Simulation summary

compound & space group & method & remark & m$_{e}$* [mₑ] \\
\hline
monoclinic Rb$_{2}$Li$_{2}$SiO$_{4}$ & C2/m & SCAN & - & 0.39 \\
Mg2Hg2SSe3 & P3m1 & mTASK & - & 0.15 \\
orthorhombic Cs$_{2}$Ni$_{2}$CoS$_{4}$ & Fmmm & r²SCAN+rVV10 & - & 1.17 \\
orthorhombic Ag$_{2}$CdSnS$_{2}$Se$_{2}$ & Fmm2 & HLE17 & - & 0.16 \\
monoclinic ordered Ga$_{0.25}$Al$_{0.75}$As$_{0.25}$P$_{0.5}$Sb$_{0.25}$ & Cm & DFT (LDA) & - & 0.19 \\
cubic YCrF$_{6}$ & Fm$\bar{3}$m & DFT-PBEsol & doubtful & 1.39 \\
InGeTe3 & P-31m & r²SCAN+D3(BJ) & doubtful & 0.39 \\
monoclinic ordered Cs$_{1.5}$Rb$_{0.5}$AgP & Pm & PBEsol+D3(BJ) & - & 0.30 \\
monoclinic K$_{2}$HSeI & P2$_{1}$/m & TM & - & 0.35 \\
trigonal Rb$_{2}$AgRhH$_{6}$ & P$\bar{3}$m1 & DFT-r2SCAN & - & 0.76 \\
CsNa2InCl6 & R3 & optB88-vdW & - & 0.71 \\
orthorhombic YTaN$_{2}$O & Pmc2$_{1}$ & DFT-PBEsol & - & 0.61 \\
tetragonal ordered Cs$_{1.5}$Rb$_{0.5}$Se & P$\bar{4}$m2 & DFT-r2SCAN & - & 0.34 \\
trigonal ScTlGeF$_{6}$ & P312 & DFT-PBEsol & doubtful & 2.21 \\
Rb2CaMgF6 & Fm-3m & DFT-PBEsol & - & 0.48 \\
cubic LiZrRuP & F$\bar{4}$3m & DFT-r2SCAN & - & 3.35 \\
trigonal Cs$_{3}$Br$_{2}$I & P$\bar{3}$m1 & TASK & doubtful & 0.59 \\
orthorhombic YInSe$_{3}$ & Pnma & DFT (LDA) & - & 0.31 \\
trigonal TiSiC$_{2}$ & P3m1 & N12 & doubtful & 0.23 \\
CdSiF6 & R-3 & vdW-DF3-opt1 & - & 0.57 \\
rhombohedral Hf$_{3}$TeSe$_{8}$ & R$\bar{3}$m & rVV10 & - & 0.44 \\
monoclinic YAgGe$_{2}$S$_{4}$ & P2/m & DFT-r2SCAN & doubtful & 0.66 \\
MgGa2PbN4 & I-42m & DFT (LDA) & - & 0.09 \\
Cu4Mg2SiGeS8 & Pm & r²SCAN+rVV10 & - & 0.34 \\
trigonal CaBePH & P3m1 & DFT-r2SCAN & - & 0.54 \\
trigonal ordered Sc$_{1.5}$Ga$_{0.5}$YN$_{3}$ & P3m1 & DFT-PBEsol & doubtful: two programs disagree under PBEsol & 0.50 \\
trigonal PbCdSnS$_{3}$ & P3m1 & DFT-PBEsol & doubtful & 0.26 \\
monoclinic CsRbAuP & P2$_{1}$/m & DFT-r2SCAN & - & 0.41 \\
trigonal AlPSiS & P3m1 & rVV10 & - & 0.50 \\
tetragonal BeZnGe$_{2}$As$_{4}$ & I$\bar{4}$ & DFT-r2SCAN & - & 0.21 \\
KN3 & R-3m & SCAN+rVV10 & - & 1.00 \\
tetragonal ordered In$_{0.25}$Ga$_{0.5}$Al$_{0.25}$Sb & I$\bar{4}$2m & sX-LDA & doubtful & 0.05 \\